Simulation summary

Q: What does DFT-PBEsol give for the TiV4Pt5 (110) surface (P4/mmm, no. 123) (film thickness 5.7 Å)?
A: The net magnetization is 0.08 μB/atom.

Task: estimate the DFT (r2SCAN) result for the Sr2CuOsO6 (100) surface (I4/m, no. 87) (film thickness 5.3 Å).
Answer: net magnetization 0.10 μB/atom

Task: estimate the vdW-DF-cx result for the Fe5Ge (11-20) surface (P-3m1, no. 164) (film thickness 8.0 Å).
Answer: net magnetization 1.86 μB/atom

Q: What does DFT (r2SCAN) give for a thin film exposing the (010) face of Co2Ni3As2 (slab thickness of about 11 Å, indexed in the ordered cell, Co atoms nearest the surface replaced with Mn)?
A: The net magnetization is 0.79 μB/atom.

Task: estimate the DFT-PBEsol result for uranium nitride chloride (P4/nmm, no. 129).
Answer: net magnetization 0.67 μB/atom

Task: estimate the BEEF-vdW result for Cs2IrBr5 (P4/mmm).
Answer: net magnetization 0.07 μB/atom

Q: What does hybrid DFT (HSE06) give for the RbMnSe2 (100) surface (I-4m2, no. 119) (film thickness 3.9 Å)?
A: The net magnetization is 1.00 μB/atom.

Task: estimate the hybrid DFT (HSE06) result for the Fe2Pd6Cu (100) surface (Fmmm, no. 69) (film thickness 3.9 Å).
Answer: net magnetization 1.00 μB/atom

Task: estimate the rSCAN result for Rb2TlFeO4 (I-4) (remark: not the ground state).
Answer: net magnetization 0.62 μB/atom

Q: What does r²SCAN+rVV10 give for the (100) surface of Rb2NiCl5 (I4mm) (17.6 Å film)?
A: The net magnetization is 0.12 μB/atom.

Q: What does hybrid DFT (HSE06) give for the (11-20) surface of FePtPdNi (R3m) (4.0 Å film)?
A: The net magnetization is 1.33 μB/atom.

Q: What does DFT (r2SCAN) give for the FePdAl2 (110) surface (P4/mmm, no. 123) (film thickness 8.3 Å)?
A: The net magnetization is 0.37 μB/atom.